Simulation summary

crystal & space group & system & method & remark & result \\
\hline
HBr adsorbed at the hydroxylated (001) surface of anatase TiO$_{2}$, with a terminal OH density of 4.7 nm⁻² & - & non-dissociative adsorption, θ = 0.78 nm⁻² & r²SCAN+rVV10 & the real surface's reconstruction is left out; at best metastable, as a reacted form is lower in r2SCAN+rVV10 & deformation energy of the surface 0.06 eV; adsorbate deformation energy 0.03 eV; E$_{int}$ between the deformed adsorbate and surface -0.51 eV; nonlocal dispersion component of E$_{ads}$ -0.11 eV; ΔZPE of adsorption 0.05 eV; maximum harmonic frequency of the adsorbate 1994 cm^-1 \\
isolated H$_{2}$ molecule on defect-free, free-standing hexagonal bilayer SiO$_{2}$ & - & - & transition-state theory on r²SCAN+rVV10 & not checked against measurements; rough, by a factor of ten or more; no tunnelling & log10(k/s⁻¹) for crossing the permeation barrier, per pore, from the gas at 1 bar and 25 °C 4.4; base-10 logarithm of the per-pore translocation prefactor in s⁻¹ from the gas phase at 1 bar and 25 °C 7.2; log10(k/s⁻¹) for crossing the permeation barrier, per pore, from the gas at 1 bar and 400 °C 6.7; base-10 logarithm of the per-pore translocation prefactor in s⁻¹ from the gas phase at 1 bar and 400 °C 8.0 \\
Si-I & - & Cl$_{\mathrm{i}}$, lowest-energy state along the hop path & HSE06 hybrid DFT & the same calculation in r2SCAN missed its lab check & relaxation volume for q = +1, E$_{F}$ at the VBM 20.5 Å³; relaxation volume of the defect with charge +1, electron chemical potential at the CBM 17.7 Å³ \\
bare α-Al2O3(0001) & - & ordered monolayer of the thiol C6HF5S (R-SH → RS* + H*, R = pentafluorophenyl, H* on a surface anion) & r²SCAN+rVV10 on rev-vdW-DF2 geometries & this kind of calculation missed its lab check; at one density or more, a surface atom has sunk, which raises the work function, and another form may be as low & grafting density giving the lowest per-molecule energy (of 2.04, 2.56 and 3.41) 2.04 molecules/nm² \\
AlN(10-10), with one F on each top Al and one H on each top N, after adsorbing 2.2 HF per nm² & - & removal of one surface atom as NH3(g), cell area 0.93 nm² & RPBE//r²SCAN+rVV10 & not checked against measurements; a rebuilt layer, which a real surface needn't reach; an upper bound & lowest removal energy found among the sites, with any ligands supplied by the surface 0.53 eV \\
amorphous InGaZnO4 (cooled at 3 K/ps) & - & In atom (with a share of the trapped electrons; neighbours O at 2.13, 2.21, 2.24, 2.27 and 2.47 Å; nearest metal In at 2.84 Å; 5.51 Å from the defect) at an O vacancy holding one H (charge -1; as H on metal; the missing O was bonded to 1 In, 1 Ga and 2 Zn; nearest metals Zn at 1.6 Å, Zn at 1.9 Å, Ga at 2.2 Å, In at 2.6 Å and Ga at 3.0 Å) & HSE06 ΔSCF on r²SCAN geometries & not checked against measurements; a learned potential made the glass; metals trap two of the electrons, and in HSE06 such forms are almost never as stable as charge +1; without the cell's charged background, about 0.2 eV higher per unit of positive charge & ΔE$_{B}$(In 3d) with respect to the pristine-film In average -0.62 eV \\
COH adsorbed on Al-terminated θ-CuAl2(001) & - & - & optB88-vdW//rev-vdW-DF2 & the same calculation in rev-vdW-DF2 missed its lab check & formation energy taking CH$_{4}$(g), H$_{2}$O(g) and H$_{2}$(g) as reference states 1.92 eV \\
dissociation step *RhH(CO)$_{4}$ → *RhH(CO)$_{3}$ + *CO on the (111) facet of Rh & - & - & non-spin-polarized r²SCAN+rVV10//rev-vdW-DF2 & the same calculation in rev-vdW-DF2 missed its lab check; these minima needn't be the lowest & forward activation energy from the local minimum immediately preceding the transition state 0.014 eV; E$_{a}$,rev from the local minimum directly following the TS 0.384 eV \\
vacuum-separated HfO$_{2}$ (101) slab containing 5 cation planes and constructed from the tetragonal structure (space group P42/nmc) & - & reference cell for hkl: 3.6 × 3.6 × 5.2 Å, adsorbate loading per face: 2 H$_{2}$O per 45 Å² & one-shot HSE06 on r²SCAN+rVV10 orbitals and geometries & not checked against measurements; it may have no barrier to the lower form; sensitive to the arrangement of H; only metastable; the k-mesh can miss a band edge & electron affinity measured from the bulk E$_{C}$ to the mean of the two surface vacuum levels 1.73 eV \\
TS2 (aqueous Si–O cleavage by HF$_{2}$⁻, Si(OSiH$_{3}$)F$_{2}$-OSiH$_{3}$ cluster model of SiO$_{2}$) & - & 3 further explicit waters, etchant at 1 mol/L, associative path; at this point: Si-F forms and 3 H transfers & ωB97M-V/SMD//B3LYP-D4 & - & Wiberg bond index of the Si–O bond to the leaving group 0.62; partial charge on the central Si from IAO population analysis 1.95 e; IAO partial charge of the leaving oxygen atom -1.03 e; Wiberg bond index of the forming Si–F bond 0.21 \\
clean (111) surface of iridium & - & etch step SF6(g) → 3 F (each on 1 Ir) + SF3 (near the surface, with no covalent bond to it), where the SF3 is held as a cation (SF6 breaking its S-F bond), cell area 1.02 nm² & r²SCAN+rVV10 & not checked against measurements; a structure isn't fully relaxed & activation barrier relative to the adsorbed state 0.84 eV; TS energy relative to separated reactants 0.53 eV; barrier height for the reverse reaction 1.94 eV; overall activation energy, taken as the largest climb from any state to a later one 0.84 eV \\
WO(OH)(a) → WO$_{2}$(a) + H(a) on the Si-terminated (112) face of the tetragonal polymorph of WSi$_{2}$ & - & - & harmonic transition-state theory on optB88-vdW//rev-vdW-DF2 & the same calculation in rev-vdW-DF2 missed its lab check on barriers; the surface itself rearranges & log10 of the backward rate constant in site⁻¹ s⁻¹ at 300 °C and unit coverages 0.4 \\
amorphous In-Ga-Zn-O (In:Ga:Zn = 1:1:2) & - & Zn atom (neighbours O at 1.90 and 1.95 Å; nearest metal Ga at 2.82 Å; 1.78 Å from the defect) at an O vacancy holding one H (charge 0; as H on metal; the missing O was bonded to 1 Ga and 3 Zn; nearest metals Zn at 1.8 Å, Ga at 1.8 Å, Zn at 2.9 Å, Zn at 3.4 Å and Zn at 3.4 Å) & LAK on r²SCAN geometries & a learned potential made the glass; this form is never the stable one in HSE06 & atomic s spin population ρ$_{s}$ in the PAW sphere 0.059 electrons; p contribution to the atom's net spin in its projector augmented-wave (PAW) sphere 0.057 electrons; spin-up minus spin-down d occupation in the atom's PAW sphere 0.015 electrons \\
AlFCl⁺ formation from gas-phase AlHFCl (e⁻ + AlHFCl → AlFCl⁺ + H + 2e⁻) & - & - & CCSD(T)//ωB97X-D3(BJ) & not checked against measurements & thermochemical threshold at 0 K 11.82 eV \\
NiSi & Pnma & Co$_{\mathrm{Ni}}$ & PBEsol on r²SCAN geometries & not checked against measurements & solution energy of Co relative to bulk Co and bulk Ni -0.21 eV \\
Lu-substituted polar orthorhombic ZrO$_{2}$ with Lu on 6.25% of cation sites and 1.56% of the O sites vacant to compensate it & - & (001) layer strained biaxially by +2%, random alloy modelled by a single Zr$_{30}$Lu$_{2}$O$_{63}$ SQS, no domain walls, long axis as 1 and polarization direction as 3, fluorite taken as the nonpolar reference & DFT-LDA & not checked against measurements & elastic modulus C44 78 GPa; elastic modulus C55 72 GPa; elastic modulus C66 100 GPa \\